Simulation summary

Q: What does optB88-vdW//rev-vdW-DF2 give for C₂H₂* dissociation to 2 CH* on Rh(111) pre-covered with 4.0 I atoms/nm² (supercell area of 1.01 nm²) (remark: not checked against measurements)?
A: The reaction energy for separately adsorbed reactants and products is -0.40 eV.

Q: What does HSE06-D3//r2SCAN+rVV10 give for MeOH adsorbed on aminated monoclinic HfO2(001), with 3.8 bridging NH2 and 3.8 bridging OH per nm² (not dissociated, surface concentration 0.95E14 cm-2) (remark: not checked against measurements; the surface is metastable, as it has a lower form)?
A: The energy of adsorption, negative when adsorption is favorable is -0.95 eV.

Task: estimate the HSE06 on r2SCAN+rVV10 geometries result for a wurtzite GaN (0001) slab model (space group P63mc, 4 cation layers, no substrate) (bare, faces named by its polarization as cut) (remark: not checked against measurements; the film left that phase as it relaxed, and what it became depends on the search).
Answer: slab energy in excess of the bulk crystal divided by the total area of both surfaces 2.259 J m-2, total energy with respect to the bulk wurtzite structure (space group P63mc) 619.2 meV per cation and vacuum level of the positively polarized surface relative to the negatively polarized surface 0.01 eV

Task: estimate the optB88-vdW//rev-vdW-DF2 result for the reaction SiClOC(CH3)(CHC(CH3)(O))* → SiOC(CH3)(CHC(CH3)(O))* + Cl* on Ni/Si-terminated NiSi(010) (axes b < a < c) (remark: the same calculation in rev-vdW-DF2 missed its lab check).
Answer: activation energy (Ea) relative to the adsorbed reactant state 0.69 eV

Task: estimate the detailed balance with unit sticking on optB88-vdW//rev-vdW-DF2 result for SiH₃Cl adsorbed on Si-terminated IrSi(011) (axes b < a < c) (remark: the same calculation in rev-vdW-DF2 missed its lab check on binding energies; some starts fell apart, so it may be short-lived).
Answer: log10 k_des (s⁻¹) at 200 °C 10.9, log10 k_des (s⁻¹) at 300 °C 11.5 and log10 k_des (s⁻¹) at 400 °C 11.9

Q: What does DFT-r2SCAN give for N on O's site in beta-Ga2O3 (space group C2/m) (charge +2, at a 3-fold site of O, C1 symmetry, local vibrational mode: the only one, mainly a stretch of O-N)?
A: The mode kinetic energy fraction on the defect N is 0.56 and the fractional contribution to the kinetic energy of the mode from one oxygen atom located 1.37 Å from the defect nitrogen is 0.43.

Q: What does r2SCAN+rVV10 give for a C atom (in C6H15HfO3; bonded to 3 H and C; one of 3 alike) of the adsorbed product of the step O-H* + Hf(OEt)4 → O-Hf(OEt)3* + EtOH on α-cristobalite SiO2(101) with 4.9 single silanols per nm² (coverage 0.61 per nm²) (remark: the product may have lower forms)?
A: The interatomic distance between bonded C and H atoms is 1.09 angstrom, the interatomic distance between bonded C atoms is 1.52 angstrom and the vertical position with respect to the top non-H surface atom prior to adsorption is 1.7 angstrom.

Task: estimate the DFT-PBEsol result for the solute Mn on the (111) surface of Cu (space group Fm-3m) (unreconstructed, with the B step (close-packed, with a triangular microfacet), on the vicinal (332) surface with terraces 11.7 Å wide, one Mn per 7.6 Å of step, with Mn in place of a step-edge Cu atom) (remark: converged only to about 0.04 eV).
Answer: ΔΦ relative to the clean surface -0.05 eV

Task: estimate the HSE06 on r2SCAN+rVV10 geometries result for the antipolar Pbca polymorph of HfO₂ co-substituted with lanthanum (6.25% of metal sites) and aluminum (6.25% of metal sites) and compensated by oxygen vacancies (3.12% of oxygen sites) (zero stress, one Hf₂₈La₂Al₂O₆₂ special quasirandom structure (SQS)) (remark: not checked against measurements; the polar phase is strongly distorted).
Answer: ΔE vs. Pca2_1 0.2 meV per formula unit

Task: estimate the DFT-HSE06 result for Zn on In's site next to a vacancy of In in bixbyite In2O3 (space group Ia-3) (charge -1, spin 1/2, on the In site with 6 O at a mean 2.18 Å and the In site with 6 O at a mean 2.19 Å, about C1 symmetry, nucleus: O with 4 In at 2.16 to 2.26 Å, 3.62 Å from the atom with the most spin).
Answer: spin-up minus spin-down p occupation in the atom's PAW sphere 0.012 electrons

Q: What does rev-vdW-DF2//r2SCAN+rVV10 give for CO/rutile SnO₂(110), hydroxylated (terminal OH: 4.7 nm⁻², bridging OH: 4.7 nm⁻²) (not dissociated, surface concentration 0.78E14 cm-2) (remark: not checked against measurements; depends on the slab's thickness)?
A: The energy of adsorption, negative when adsorption is favorable is -0.19 eV.

Q: What does DFT-r2SCAN give for Al-terminated θ-CuAl2(001) with a flat, clean surface (primitive surface cell)?
A: The Δd12/d12 is -19.5 %.

Task: estimate the transition-state theory on rev-vdW-DF2//r2SCAN+rVV10 result for the reaction OH* + H2 → H* + H2O on OH-covered Cu₂O(100) (5.6 bridging OH per nm²), a model for native Cu oxide (1.43 nm² surface unit cell, gas-phase pressure of 10 Pa) (remark: r2SCAN+rVV10 missed its lab check on barriers).
Answer: log₁₀ of the net reaction rate per surface site (s⁻¹) at 150 °C, side reactions ignored -9.1, log₁₀ of the net reaction rate per surface site (s⁻¹) at 250 °C, side reactions ignored -6.8, log₁₀ of the net reaction rate per surface site (s⁻¹) at 350 °C, side reactions ignored -5.2 and log₁₀ of the net reaction rate per surface site (s⁻¹) at 450 °C, side reactions ignored -4.0

Q: What does rev-vdW-DF2 give for cyclo[CCHCHCHCHCH] adsorbed on Al-terminated RuAl(100) precovered with 7.4 Al per nm² (supercell area of 1.07 nm²) (remark: this method missed its lab check on clean surfaces)?
A: The formation energy relative to CH₄(g) and H₂(g) is 6.10 eV and the ΔE_ads relative to the clean surface (positive = weaker adsorption) is -0.01 eV.

Task: estimate the HSE06-D3//r2SCAN+rVV10 result for SiMe3Cl adsorbed on bare bixbyite Y2O3(111) (coverage 0.52 per nm², reacted: split into SiC3H9 (on O and Y) and Cl (on Y), 1 Si-Cl bond opened) (remark: not checked against measurements; other products may be lower).
Answer: reactive adsorption energy from the gas (negative if exothermic) -3.94 eV

Task: estimate the ωB97M-V//ωB97X-D3(BJ) result for electron-induced dipolar dissociation (DD) of an isolated PbF molecule into Pb⁺ and F⁻ (remark: not checked against measurements).
Answer: 0 K thermochemical limit for the reaction 7.72 eV

Task: estimate the DFT-r2SCAN result for S substituting for O neighboring the H interstitial in B4 zinc oxide (charge +1, Cs symmetry, local vibrational mode: the 2nd highest of 4 found about its light atoms, a bend or wag of H across its bond to O) (remark: further local modes may be missing).
Answer: mode kinetic energy fraction on the defect H 0.96, fractional contribution to the kinetic energy of the mode from one oxygen atom located 0.98 Å from the defect hydrogen 0.03 and tilt of the defect H atom's oscillation direction away from the c-axis 74 deg

Q: What does r2SCAN + transition-state theory with r2SCAN vibrations give for Al_Sc-V_Sc pair in Al₂Sc (space group Fd-3m) (remark: this method missed its lab check on diffusion in compounds)?
A: The log10 of the defect diffusion coefficient in cm²/s at 300 °C is -13.7.

Q: What does LAK on r2SCAN geometries give for an O atom (neighbours Ga at 1.85 Å (which has 4 O), Ga at 1.87 Å (4 O), Zn at 2.02 Å (5 O); 2.61 Å from the defect) at interstitial H (charge 0; as H on metal; nearest metals Zn at 1.8 Å, Ga at 2.8 Å, Zn at 2.9 Å, Zn at 3.0 Å and Zn at 3.2 Å) in a-In–Ga–Zn–O with cation ratio In:Ga:Zn = 1:3:6 (remark: a learned potential made the glass; the structure isn't a minimum in HSE06; this form is never the stable one in HSE06)?
A: The s-projected atomic spin population (PAW sphere) is 0.004 electrons and the on-site p spin magnetisation within the PAW radius is 0.046 electrons.

Task: estimate the DFT-r2SCAN result for an H atom (neighbours Ga at 1.55 Å (which has 3 O); nearest O at 2.48 and 2.49 Å) at an O vacancy holding one H (charge 0; as H on metal; the missing O was bonded to 2 Ga and 1 Zn; nearest metals Zn at 1.4 Å, Ga at 1.9 Å, Ga at 2.3 Å, Zn at 3.1 Å and Zn at 3.7 Å) in amorphous In-Ga-Zn oxide (In:Ga:Zn = 1:3:2) (remark: not checked against measurements; a learned potential made the glass; this form is never the stable one in HSE06).
Answer: Fermi contact term of the ¹H hyperfine interaction 1.3 MHz, ¹H HFCC (smallest-magnitude principal component) 0.5 MHz, ¹H hyperfine coupling tensor principal component (intermediate in magnitude) 0.6 MHz and principal hyperfine parameter Aii of ¹H (largest in magnitude) 3.0 MHz

Task: estimate the DFT-PBEsol result for W_5 cluster adsorbed on W(110) (prior to any reaction with the substrate) (remark: the same calculation in r2SCAN+rVV10 missed its lab check).
Answer: energy of the heaped or upright form less the flat-lying form 1.70 eV

Q: What does rev-vdW-DF2 give for the reaction Ti(CH3C(CH3)O)* → Ti* + CH3C(CH3)O* on Al-terminated γ-TiAl(110) (remark: this method puts whole depositions too far uphill)?
A: The reaction energy for separately adsorbed reactants and products is 0.77 eV.

Q: What does a collision-limit estimate on ωB97M(2)//PBE0-D3(BJ) with Lindemann falloff give for the gas-phase reaction AlH2Cl → AlHCl + H (remark: not checked against measurements)?
A: The log10 of an upper bound on the rate constant in s⁻¹ at 300 °C, in 100 Pa of N₂ is -19.8.

Task: estimate the r2SCAN-D4/SMD//B3LYP-D4 with no outer waters result for the complex formation step NH₂OH + [Ru(NH₂OH)₂(H₂O)₄]³⁺ ⇌ [Ru(NH₂OH)₃(H₂O)₃]³⁺ + H₂O in aqueous medium (ligand, in any protonation state: hydroxylamine) (remark: the same calculation in ωB97M-V/SMD missed its lab check; the method's mean absolute error on like measurements is 8.8 log units).
Answer: binding constant expressed as log10 K at 25 °C 10.4

Q: What does PBEsol on HSE06 geometries give for C substituting for O in α-aluminum oxide (charge +1, spin 1/2, about C1 symmetry, nucleus: Al with 6 O at 1.83 to 1.97 Å, 2.92 Å from the atom with the most spin) (remark: this charge is never the stable one; the isotropic part lacks core polarization)?
A: The ²⁷Al isotropic hyperfine coupling constant is 18.9 MHz and the axial part b of the aluminum-27 hyperfine interaction (A∥ = A_iso + 2b) is 1.66 MHz.

Q: What does r2SCAN with HSE06 band edges give for Al substituting for B in c-boron nitride (dopant-favourable growth limit, (Δμ_Al, Δμ_B) = (-0.63, 0) eV with respect to the elements) (remark: not checked against measurements)?
A: The formation energy in the 0 charge state with the Fermi level at the valence band maximum is 2.97 eV and the ΔHf (EF = E_VBM + Eg/2) is 2.97 eV.

Q: What does DFT-r2SCAN give for Si substituting for Ru at the metastable form of the coincidence interface of RuAl(110) with O-terminated α-quartz SiO2(0001) (substituting for Ru 0.7 Å from the interface plane, one solute atom per 1.26 nm², matched at 10:6 surface cells, rotated by 0°, SiO2 strained by 1.1% and -1%) (remark: not checked against measurements; an idealized interface, with no sites tried inside the SiO2; the partner has distorted; the clean interface may be only metastable; may not be fully relaxed; the host has moments that may be an artifact; the interface was relaxed in a higher electronic state)?
A: The segregation energy E_seg (zero: solute substituting in bulk RuAl, negative: bound) is -2.23 eV.

Task: estimate the ωB97M-V//ωB97X-D3(BJ) result for gaseous TaF2(NH2) (name: amidodifluorotantalum).
Answer: Ta 5d weight in the excess-electron MO of the relaxed anion 83 %, Ta 6s weight in the excess-electron MO of the relaxed anion 9 % and r_rms (added-electron orbital, anion at its optimized geometry) 1.5 angstrom

Q: What does r2SCAN-D4//ωB97X-D3(BJ) give for the gas-phase dissociative electron attachment e⁻ + GeH2Me2 → GeH2Me + CH3⁻ (remark: not checked against measurements)?
A: The 0 K thermochemical limit for the reaction is 3.23 eV.

Q: What does RPBE//rev-vdW-DF2 give for the elementary step Ta(CH₃OH)(CH₃O)N(ad) → Ta(CH₃O)N(ad) + CH₃OH(ad) on ε-TaN(10-11) terminated by N atoms (remark: the barrier may be far too high, as the path may not begin at the reactant's lowest pose)?
A: The activation energy (Ea) relative to the adsorbed reactant state is 0.40 eV.

Q: What does rev-vdW-DF2//r2SCAN+rVV10 give for Si0.5Ge0.5(100)-(2×1), with one H on each dimer atom, after replacing 0.8 H per nm² by Br (1.23 nm² cell) (remark: one random arrangement of the alloy; r2SCAN+rVV10 missed its lab check on level shifts)?
A: The vacuum level shift relative to the unmodified surface, referenced to the electrostatic potential deep in the slab is 0.17 eV.

Task: estimate the r2SCAN+rVV10 with HSE06 band edges result for Sc substituting for Sn in α-tin monoxide (remark: a further charge may be stable; this method missed its lab check).
Answer: highest stable charge state 1 e and lowest stable charge state 0.00 e